Computed values

| compound | system | theory | remark | TS distance between the In and O atoms that become bonded [Å] | TS distance between the H and O atoms that become bonded [Å] | TS distance between the H and C atoms that become bonded [Å] | TS bond length of the shorter of the two O–H bonds that are cleaved [Å] | transition-state interatomic distance of the O–H bond broken in the reaction, larger of two values [Å] | d(In–C) at the TS (bond cleaved) [Å] |
|---|---|---|---|---|---|---|---|---|---|
| hydroxylated (0001) surface of wurtzite-type ZnO, bearing 5.6 bridging OH groups per square nanometre | reaction O-InEt2* + H2O → O-InEt(OH)* + C2H6 (co-reactant's ligand exchange; following O-H* + InEt3 → O-InEt2* + C2H6; the grafted In is bonded to one O and one OH of the surface), slab model with a 1.08 nm² lateral cell | r2SCAN+rVV10 | the polar slab has an unscreened field; the saddle covers only a later part of the step | 2.13 | 0.97 | 1.37 | 1.30 | 2.02 | 2.43 |